crystal	space group	case	method	remark	result
niobium tin gold carbide Nb₈Sn₃AuC₄	Imm2, orthorhombic	pressure: 3 GPa	r2SCAN+SOC	-	D(E) averaged from about 0.4 eV below to about 0.4 eV above EF 0.478 states/eV per atom
ZrPt5Co2	I4/mmm	spins ferromagnetic	HSE06	-	D(E) averaged from about 0.4 eV below to about 0.4 eV above EF 0.340 states/eV per atom; spin polarization around the Fermi energy -6.30 %; largest local magnetic moment (spin contribution) 2.487 μB
Fe2Ni9Cu	P4/mmm	-	PBEsol	-	D(E) averaged from about 0.4 eV below to about 0.4 eV above EF 0.913 states/eV per atom; spin polarization around the Fermi energy -54.88 %; largest local magnetic moment (spin contribution) 2.794 μB
Ta-Mn-Ir-Rh compound TaMnIrRh	I4̄m2, tetragonal	-	r2SCAN	doubtful: it relaxed to a cell whose proportions differ from the given one's by over 8%	D(E) averaged from about 0.4 eV below to about 0.4 eV above EF 0.485 states/eV per atom; GH 93.91 GPa; VRH Young's modulus 248.6 GPa; largest local magnetic moment (spin contribution) 4.040 μB; polycrystalline Poisson's ratio ν (Hill average) 0.324; polycrystalline longitudinal elastic wave velocity vl 4.954 km s⁻¹
strontium bismuth oxide Sr₇Bi₃O₂	I4/mmm, tetragonal	-	r2SCAN	-	D(E) averaged from about 0.4 eV below to about 0.4 eV above EF 0.386 states/eV per atom; GH 19.21 GPa; VRH Young's modulus 48.91 GPa; C11 73.28 GPa; C12 29.30 GPa; C13 30.29 GPa
Ru-Pt-Pd-Ni compound Ru₃PtPdNi₇	Fmmm, orthorhombic	constrained to the Fe₃PtPdNi₇ lattice	r2SCAN	-	D(E) averaged from about 0.4 eV below to about 0.4 eV above EF 1.590 states/eV per atom
Mg-Mn-Ru compound MgMnRu₂	R3̄m, rhombohedral	-	BEEF-vdW	-	D(E) averaged from about 0.4 eV below to about 0.4 eV above EF 1.074 states/eV per atom; largest local magnetic moment (spin contribution) 2.447 μB
V3Rh2	C2/c	-	optPBE-vdW	-	D(E) averaged from about 0.4 eV below to about 0.4 eV above EF 1.170 states/eV per atom
Cd-Mn-Pd compound Cd₄MnPd₅	P4/mmm, tetragonal	ferromagnetically ordered	HSE06	-	D(E) averaged from about 0.4 eV below to about 0.4 eV above EF 0.278 states/eV per atom; spin polarization around the Fermi energy -2.79 %; largest local magnetic moment (spin contribution) 4.484 μB
L21 Co₂MnGa	-	-	SOGGA	doubtful: the result may owe much to the strain of another method's geometry	D(E) averaged from about 0.4 eV below to about 0.4 eV above EF 0.757 states/eV per atom
beta-tin silicon	I4₁/amd, tetragonal	-	LDA	-	D(E) averaged from about 0.4 eV below to about 0.4 eV above EF 0.356 states/eV per atom; energy relative to the Pm3̄m phase -60.57 meV atom⁻¹
Fe2 S6 Te1	P4₂/mnm, tetragonal	pressure: 20 GPa	r2SCAN	-	D(E) averaged from about 0.4 eV below to about 0.4 eV above EF 0.407 states/eV per atom; spin polarization around the Fermi energy -27.70 %; largest local magnetic moment (spin contribution) 1.240 μB
magnesium cadmium tin selenide MgCd₂Sn₂Se₅	R3̄m, rhombohedral	R3̄m ordered phase, 20% dissimilar pairs	r2SCAN	-	D(E) averaged from about 0.4 eV below to about 0.4 eV above EF 0.051 states/eV per atom; E_rel (reference: R3m ordering, 20% unlike pairs) 0.077 meV atom⁻¹
manganese hafnium zirconium sulfide Mn₂HfZr₂S₈	C2/m, monoclinic	-	PBEsol	-	D(E) averaged from about 0.4 eV below to about 0.4 eV above EF 0.249 states/eV per atom; spin polarization around the Fermi energy 5.62 %; largest local magnetic moment (spin contribution) 3.934 μB
Ca-La-Li-In compound CaLaLiIn	P4̄3m, cubic	-	HSE06	-	D(E) averaged from about 0.4 eV below to about 0.4 eV above EF 0.607 states/eV per atom
Sb5Ga3As8	Pmm2	-	r2SCAN	-	D(E) averaged from about 0.4 eV below to about 0.4 eV above EF 0.367 states/eV per atom